formula & space group & case & functional & remark & result \\
\hline
3C-silicon carbide & - & nickel-for-carbon substitution ($\mathrm{Ni_{C}}$) & HSE06 & less sure for a partly filled d or f shell; this method missed its lab check & (2+/1+) level relative to the valence band maximum 1.73 eV; (2+/1+) level's depth below the conduction band minimum 0.50 eV; (1+/0) level relative to the valence band maximum 2.00 eV; (1+/0) level's depth below the conduction band minimum 0.23 eV \\
polar o-HfO$_2$ with 6.25% of the cations replaced by Al and 1.56% of the O sites left vacant as compensation & - & (111) film at -1% biaxial strain, one quasi-random Hf30Al2O63 cell, uniform polarization reversal with the polar and spacer layers swapping roles & PBEsol & the same calculation in r2SCAN+rVV10 missed its lab check; another path to the same state is lower; real films switch at far lower fields & forward intrinsic coercive field (maximum-slope estimate from the switching path) 9.3 MV/cm; theoretical intrinsic coercivity from the steepest slope of the polarization-reversal path, backward 8.1 MV/cm \\
gas-phase dissociative electron attachment e⁻ + Co(CO)(NO)(NCMe) → Co(CO)(NO)⁻ + MeCN & - & NCMe: acetonitrile & r²SCAN-D4//ωB97X-D3(BJ) & not checked against measurements & reaction threshold energy from thermochemistry at 0 K -0.14 eV \\
bare (110) face of copper & - & reaction Hf(NMe2)4 → Hf(NMe2)3* + NMe2* (Hf(NMe2)4 = tetrakis(dimethylamido)hafnium) at a full inhibitor layer of butanethiol (bound by BuSH → C4H9S* + ½ H2; 5.6 per nm²), 1.08 nm² cell, gas at 10 Pa & transition-state theory on rev-vdW-DF2//r²SCAN+rVV10 & not checked against measurements; a surface atom is drawn up, over an unknown barrier; from a constrained structure, not a true saddle; the inhibitors move aside, over an unknown barrier; with estimated vibrations & log10 of the surface reaction rate constant relative to the adsorbed state, k in s⁻¹, T = 250 °C -31.6 \\
SiO$_2$(101) surface in the α-cristobalite phase with a silanol number of 4.9 OH/nm² (single silanols) & - & etch step (*O)2Si(OH)2 + H2O(g) → (*O)Si(OH)3 + *OH (H2O breaking the Si-O back bond; once the site has reacted with 1 H2O), 1.63 nm² cell & r²SCAN+rVV10 & - & highest occupied level of the slab relative to the vacuum level before reaction -8.41 eV; energy of the lowest unoccupied state of the initial slab, referenced to vacuum -1.82 eV; dipole change Δμ per cell along the outward surface normal (TS minus starting surface) 0.44 e Å \\
tin-doped monoclinic Hf$_{0.5}$Zr$_{0.5}$O$_2$, S.G. P21/c, 6.25% cation-site doping, 1.56% of O sites vacant and uncompensated & - & stress-free, one quasi-random Hf15Zr15Sn2O63 cell & r²SCAN+rVV10 & - & mean BEC of Sn 3.98 e; mean BEC of Hf 5.19 e; mean BEC of Zr 5.27 e; mean BEC of O -2.62 e \\
intermetallic Ni$_2$Al$_3$ & No. 164 & (10-10) surface plane, outer planes as cut: AlNi/Al/AlNi/AlNi at depths of 0.0/1.2/2.3/3.5 Å, axes: 4.0 × 4.0 × 4.9 Å & RPBE//rev-vdW-DF2 & not checked against measurements & work function Φ 4.5 eV \\
gaseous GeMe(NH2)2⁺ & - & singlet, cation of: diamido(methyl)germanium & ωB97X-D3(BJ) & - & energy of zero-point vibrations 2.445 eV \\